First-principles data

Within DFT-LDA, Hf$_{2}$WAg (space group P4/mmm) is found to have a volume of 18 Å³ per atom.

K$_{2}$NaLiS$_{2}$ (space group P$\bar{4}$m2) was studied in PET-MAD-S 1.6 (machine-learned potential), where its energy of formation equals -1.4 eV per atom.